First-principles data

RPBE//rev-vdW-DF2 predicts that the loss of one H atom from adsorbed Ru(CH2CHCH2) to the Ru(0001) surface, leaving Ru(CH2CHCH)* and H* (remark: this method puts whole depositions too far uphill) has a surface reaction energy ΔE, each adsorbate in its own cell of 0.26 eV.

optB88-vdW//rev-vdW-DF2 predicts that the reaction SiF2* → SiF* + F* on Si-terminated NbSi2(10-12) (remark: not checked against measurements) has a surface reaction energy ΔE, each adsorbate in its own cell of -0.16 eV.

optB88-vdW//rev-vdW-DF2 gives the reaction MoHCp(CO)3* → MoCp(CO)3* + H* on Mo(110) (remark: this method puts whole depositions too far uphill) a surface reaction energy ΔE, each adsorbate in its own cell of -1.07 eV.

optB88-vdW//rev-vdW-DF2 predicts that the reaction CH3CCHCCH2* → CH2CCHCCH2* + H* on Si-terminated PtSi(011) (axes b < a < c) (remark: not checked against measurements) has a surface reaction energy ΔE, each adsorbate in its own cell of 0.58 eV.

RPBE//rev-vdW-DF2 predicts that the reaction Al(Me-amd)Cl2* → Al(Me-amd)Cl* + Cl* on Al-terminated RuAl(100) (Me-amd: N,N'-dimethylacetamidinate) (remark: this method puts whole depositions too far uphill) has a surface reaction energy ΔE, each adsorbate in its own cell of 0.32 eV.

RPBE//rev-vdW-DF2 gives the reaction TiI4* + Si* → TiI3* + SiI* on Si-terminated TiSi(210) (axes b < c < a) (remark: this method puts whole depositions too far uphill) a surface reaction energy ΔE, each adsorbate in its own cell of -0.16 eV.

r2SCAN+rVV10//rev-vdW-DF2 gives the loss of one H atom from adsorbed CH3C(CH2)NH2 to the Co(0001) surface, leaving CH3C(CH)NH2* and H* (remark: not checked against measurements) a surface reaction energy ΔE, each adsorbate in its own cell of -0.17 eV.

optB88-vdW//r2SCAN+rVV10 gives the reaction O-H* + Hf(MeCp)2Me(OMe) → O-Hf(MeCp)2Me* + MeOH (Hf(MeCp)2Me(OMe) = methoxo(methyl)bis(methylcyclopentadienyl)hafnium) on amorphous WO3 with 4.1 × 10¹⁴ OH/cm² (model of W native oxide) (1.46 nm² of surface per supercell) (remark: not checked against measurements; one patch of a glass that a learned potential made) a reaction energy with the products still adsorbed, referenced to the separated reactants of -1.56 eV, a ΔE, separated reactants → separated products of -0.94 eV and an energy of desorption of the volatile product of 0.61 eV.

RPBE//rev-vdW-DF2 predicts that the reaction C2H4* → CH2CH* + H* on Al-terminated γ-TiAl(110) (remark: not checked against measurements) has a surface reaction energy ΔE, each adsorbate in its own cell of -0.70 eV.

RPBE//rev-vdW-DF2 gives the reaction Al(acac)* → Al* + acac* on Al-terminated θ-CuAl2(001) (acac: acetylacetonate) (remark: this method puts whole depositions too far uphill; the surface itself rearranges) a surface reaction energy ΔE, each adsorbate in its own cell of -0.58 eV.

rev-vdW-DF2 gives SiN(CH3)2* -> N(CH3)2* + Si* on CoSi2(111) with Si termination (remark: not checked against measurements) a surface reaction energy ΔE, each adsorbate in its own cell of 0.04 eV.

r2SCAN+rVV10 predicts that the reaction O-H* + MoCl5 → O-MoCl4* + HCl at a full inhibitor layer of (dimethylamino)trimethylsilane (bound by SiMe3(NMe2) + H* → SiC3H9* + C2H7N; 2.8 per nm²) on amorphous SiO2 with 4.1 OH per nm² (1.45 nm² cell) (remark: not checked against measurements; one patch of a glass that a learned potential made; the separated products may be too high; the slab has a lower form) has a ΔE, separated reactants → separated products of 0.57 eV.

r2SCAN+rVV10 predicts that the reaction O-H* + O-MoO2Cl* → (O)2MoO2* + HCl (later ligand exchange; following O-H* + MoO2Cl2 → O-MoO2Cl* + HCl; the grafted Mo is bonded to two O of the surface) on hydroxylated (-111) surface of monoclinic HfO2, bearing 2.3 terminal and 2.3 bridging OH groups per square nanometre (slab model with a 1.31 nm² lateral cell) (remark: not checked against measurements) has an overall reaction energy, products separated of 1.95 eV, a ΔE_rxn (separated products, best site found) of 1.70 eV and a surface reaction energy excluding product desorption of 2.92 eV.

rev-vdW-DF2 gives surface-mediated loss of the CH3C(CH3)O ligand, Ti(CH3C(CH3)O)* → Ti* + CH3C(CH3)O*, on N/Ti-terminated TiN(100) (remark: this method puts whole depositions too far uphill) a surface reaction energy ΔE, each adsorbate in its own cell of 1.55 eV.

rev-vdW-DF2//r2SCAN+rVV10 predicts that the etch step (*Ge)2(*GeH)GeH + CF3(g) → (*Ge)2(*GeH)Ge• + CHF3(g) (CF3• taking H) on (2×1)-reconstructed Ge(100) surface with each dimer atom capped by a single H (simulation box with 1.28 nm² in-plane area) (remark: not checked against measurements) has an E(separated products) − E(separated reactants) of -1.61 eV, a ΔE_rxn from isolated reactants to adsorbed products (before desorption) of -1.77 eV and an E_des of the gaseous product of 0.16 eV.

optB88-vdW//rev-vdW-DF2 gives the reaction TiCpCl* → Ti(Cp)* + Cl* on Si-terminated C54-TiSi2(111) (remark: this method puts whole depositions too far uphill) a surface reaction energy ΔE, each adsorbate in its own cell of -0.12 eV.

r2SCAN+rVV10 gives the reaction In (adatom) + Ga (top layer) → In (top layer) + Ga (adatom) (an adatom's exchange into the top layer) on bare GaN(10-10) surface (slab model with a 1.32 nm² lateral cell) (remark: not checked against measurements) a net energy change on reaction, ΔE of 0.87 eV.

rev-vdW-DF2//r2SCAN+rVV10 gives the reaction HfCl4 → HfCl3* + Cl* on amorphous MoO3 with 4.1 OH/nm² (model of the native oxide on Mo) (1.46 nm² of surface per supercell) (remark: not checked against measurements; one patch of a glass that a learned potential made) a reaction energy with the products still adsorbed, referenced to the separated reactants of -0.76 eV.

RPBE//rev-vdW-DF2 predicts that the reaction Zn(C2H5)(acac)* → Zn(acac)* + C2H5* on Ni(111) (acac: acetylacetonate) (remark: this method puts whole depositions too far uphill) has a surface reaction energy ΔE, each adsorbate in its own cell of -0.86 eV.

HSE06-D3(BJ)//r2SCAN+rVV10 gives the etch step (*Si)SiCl3 + *Si-Cl → *Si-*Si + SiCl4(g), where the two that stay were already bonded before the step (SiCl4 leaving, with a neighbour's Cl; once the site has reacted with 2 HCl) on mono-Cl-terminated Si(100)-(2×1) (one Cl bonded to each dimer atom) (periodic surface cell, 1.18 nm² in area) (remark: not checked against measurements; includes the strain of a crowded layer) a reaction energy excluding product desorption of 0.82 eV.

r2SCAN+rVV10//rev-vdW-DF2 gives the reaction W(C2H5)F3* → WF3* + C2H5* on W(110) (remark: this method puts whole depositions too far uphill) a surface reaction energy ΔE, each adsorbate in its own cell of -0.60 eV.

optB88-vdW//rev-vdW-DF2 predicts that the elementary step Ir(CH2CHCH2)(CO)2* + * → Ir(CO)2* + CH2CHCH2* on Ir(111) (remark: this method puts whole depositions too far uphill) has a surface reaction energy ΔE, each adsorbate in its own cell of 0.00 eV.

rev-vdW-DF2 predicts that the reaction MoHCp2* → MoCp2* + H* on Mo/Si-terminated tetragonal MoSi2(110) (remark: this method puts whole depositions too far uphill) has a surface reaction energy ΔE, each adsorbate in its own cell of 0.02 eV.

r2SCAN+rVV10 predicts that the reaction Ru(PhEt)(Et-chd) → Ru(PhEt)* + Et-chd (Ru(PhEt)(Et-chd) = (1-ethyl-1,4-cyclohexadiene)(ethylbenzene)ruthenium) on β-Si3N4(0001) with surface group densities of 6.0 nm⁻² (OH) and 6.0 nm⁻² (NH) (1.50 nm² of surface per supercell) (remark: not checked against measurements; the slab has a lower form) has a ΔE, separated reactants → separated products of 2.24 eV.

r2SCAN+rVV10 gives the reaction CH3* + H* → CH4(g) (recombinative desorption) at an adatom and the nearest rest atom (N-CH3 and Ga-H) on otherwise H-terminated GaN(0001)-(2×2) with N adatoms (slab model with a 1.05 nm² lateral cell) (remark: not checked against measurements) an overall reaction energy, products separated of 1.94 eV, a surface reaction energy excluding product desorption of 1.57 eV and an energy required to desorb the gaseous product of 0.37 eV.

rev-vdW-DF2 predicts that CH2NH* → CH2* + NH* on the Mo/N-terminated β-Mo2N(001) surface (remark: not checked against measurements) has a surface reaction energy ΔE, each adsorbate in its own cell of -0.31 eV.

RPBE//rev-vdW-DF2 gives the decomposition of chemisorbed or physisorbed HN(CH3)2 to surface-bound N(CH3)2 and H on Al/Co-terminated CoAl(110) (remark: not checked against measurements) a surface reaction energy ΔE, each adsorbate in its own cell of -0.05 eV.

r2SCAN+rVV10 predicts that the reaction SiH3* → SiH2* + H* (decomposition of an adsorbed fragment; the group's H moves to a surface Ge atom that is three or more bonds from its site, and its Si atom bonds to a surface Ge atom that is two bonds from its site) at the two atoms of one dimer (Ge-SiH3 and Ge-H) on otherwise adsorbate-free Si(001)-(2×1) capped by one monolayer of Ge (slab model with a 2.36 nm² lateral cell) (remark: not checked against measurements; a state with two lone dangling bonds may have a lower, spin-polarized form) has a net energy change on reaction, ΔE of 0.08 eV.

r2SCAN on r2SCAN+rVV10 geometries predicts that the reaction Si-N + H2 → Si-H + H-N of one molecule with one Si-N bond in a-SiBCN (8 at.% H, Si28B24N54C8H10 supercell) (at one 1.9 Å bond picked for a low product, with the attacked Si bonded to 3 N and 1 C, and the leaving N to 1 B and 2 Si at angles of 103° and 154° to the bond) (remark: the same calculation in r2SCAN+rVV10 missed its lab check on reaction energies; the glass is a bond-switching model; other bonds change too; this glass's gap and easiest reactions may be those of defects) has a product-state energy with the free molecule plus empty glass as the zero of energy (negative = more stable) of -1.70 eV.

r2SCAN+rVV10//rev-vdW-DF2 gives the reaction Al(hfac)(CH3)* → Al(hfac)* + CH3* on Rh(111) (hfac: hexafluoroacetylacetonate) (remark: this method puts whole depositions too far uphill; the slab's lower magnetic state isn't used) a surface reaction energy ΔE, each adsorbate in its own cell of 0.46 eV.

optB88-vdW//rev-vdW-DF2 predicts that the reaction IrCl(CO)3* + AlH2* → Ir(CO)3* + AlH2Cl* on Al/Ir-terminated IrAl(110) (remark: this method puts whole depositions too far uphill; a bond is so stretched that an adsorbate may be little more than its pieces) has a surface reaction energy ΔE, each adsorbate in its own cell of -1.40 eV.

rev-vdW-DF2//r2SCAN+rVV10 gives the reaction AcOH → OAc* + H* (by O-H scission; AcOH = acetic acid) on non-crystalline Al2O3 with 7.2 surface OH groups per square nanometer (1.11 nm² of surface per supercell) (remark: not checked against measurements; one patch of a glass that a learned potential made; the slab has a lower form) an E(adsorbed products) − E(separated reactants), with the surface annealed of -1.32 eV.